Calculated properties

MS-PBEl gives substitutional Ag on the Pt site (Ag<sub>Pt</sub>) in Ga<sub>2</sub>ZnPt<sub>2</sub> (P-3m1) (Ag doping level: 5.56%) a density of states within about 0.4 eV of the Fermi level of 0.308 states/eV per atom.
HSE06 predicts that substitutional Sc on the Zr site (Sc<sub>Zr</sub>) in InNiRuZr (F-43m) (1 out of 8) has a density of states within about 0.4 eV of the Fermi level of 0.527 states/eV per atom.
r2SCAN predicts that Ni<sub>2</sub>Mn (I4<sub>1</sub>/amd) has a density of states within about 0.4 eV of the Fermi level of 0.656 states/eV per atom, a spin polarisation near the Fermi level of -11.90 % and a largest spin moment on one atom of 3.574 μB.
PBEsol gives substitutional Hf on the Sc site (Hf<sub>Sc</sub>) (14-fold site) in Ru<sub>4</sub>VSc<sub>3</sub> (P4/mmm) (1 out of 12) a density of states within about 0.4 eV of the Fermi level of 0.593 states/eV per atom.
HSE12 predicts that a neutral missing vanadium atom (Va<sub>V</sub>) (site 1 of 4) in Mo<sub>3</sub>V<sub>8</sub>Hf (P3m1) (periodic cell with 36 atoms) has a density of states within about 0.4 eV of the Fermi level of 0.475 states/eV per atom.
OFR2 gives neutral C on the N site (C<sub>N</sub>) (site 2 of 6) in ZrHf<sub>6</sub>CN<sub>6</sub> (R3m) (periodic cell with 56 atoms) a density of states within about 0.4 eV of the Fermi level of 0.278 states/eV per atom.
PBEsol gives a neutral Sr-on-Pt antisite in Sr2CoPtN (P4/mmm) (30-atom cell) a density of states within about 0.4 eV of the Fermi level of 0.422 states/eV per atom.
PBEsol predicts that a neutral missing Sc atom (v<sub>Sc</sub>) in ZrSc<sub>2</sub>MgO (P4/mmm) (periodic cell with 40 atoms) has a density of states within about 0.4 eV of the Fermi level of 0.666 states/eV per atom.
PBEsol gives In substituting for Zn (10-fold site) in LuZn12 (C2/m) (1 in 24) a density of states within about 0.4 eV of the Fermi level of 0.212 states/eV per atom.
LDA gives the neutral C self-interstitial (C<sub>i</sub>) in ordered HfTa<sub>1.5</sub>Nb<sub>0.5</sub>C<sub>3</sub> (P-1) (periodic cell with 24 atoms) a density of states within about 0.4 eV of the Fermi level of 0.291 states/eV per atom.
PBEsol predicts that substitutional Cu on the Pd site (Cu<sub>Pd</sub>) in orthorhombic PdTi martensite (1 out of 16) has a density of states within about 0.4 eV of the Fermi level of 1.164 states/eV per atom.
BEEF-vdW predicts that a neutral missing Ni atom (v<sub>Ni</sub>) in Cu<sub>7</sub>Ni<sub>2</sub> (P-31m) (periodic cell with 27 atoms) has a density of states within about 0.4 eV of the Fermi level of 0.524 states/eV per atom.